| Compound | System | Functional | Remark | VRH bulk modulus [GPa] | Hill average of the shear modulus, μ_H [GPa] |
|---|---|---|---|---|---|
| terbium-doped ZrO2, monoclinic P21/c polymorph, 12.5% cation-site substitution, 3.12% of O sites vacant as compensation | stress-free, one quasi-random Zr28Tb4O62 cell | r2SCAN+rVV10 | not checked against measurements | 179 | 84 |
| m-HfO2 (P21/c) with 1.56% N and 1.56% H on the anion sublattice | stress-free, Hf32O62NH cell | r2SCAN+rVV10 | not checked against measurements | 203 | 104 |